Calculated properties

Q: What does PBEsol give for ScWF₆ (space group No. 225)?
A: The density of electronic states g(E) within roughly 0.2 eV on either side of the Fermi level is 1.339 states/eV per atom, the Hill-averaged shear modulus GH is 31.45 GPa, the VRH Young's modulus is 85.70 GPa, the stiffness matrix element C11 is 267.8 GPa, the stiffness matrix element C12 is 21.80 GPa and the stiffness matrix element C44 is 6.19 GPa.

Q: What does PBEsol give for LaPd₂Ga₃ (space group No. 191)?
A: The ρ0 × λ (∥ c) is 16.23 10⁻¹⁶ Ω m².

Q: What does HSE06+BSE give for GeSi3O8 (space group C2/m) (on the lattice of SnSi3O8)?
A: The n at 589 nm including e–h interaction is 1.885.

Q: What does GFN1-xTB (tight binding) give for SiGe (space group R-3m) (+3% biaxial strain in the (11-20) plane)?
A: The average volume per atom is 24.0 A^3/atom.